Computed values

1. Y13Ni6 (Im-3, No. 204): DFT (r2SCAN) theoretical density 5.16 g cm⁻³, signed distance to the hull of all other phases (positive above) 64 meV/atom, crystal binding energy relative to isolated atoms 4.47 eV per atom, D(EF) 1.09 per eV per atom